Simulation summary

Calculations on CdLu₂Te₄ (space group Fd3̄m) with r²SCAN yield a clamped-ion dielectric permittivity ε(∞) of 8.27.
Calculations on HgLi₂O₂ (space group I4/mmm) with r²SCAN yield a clamped-ion dielectric permittivity ε(∞) of 4.53.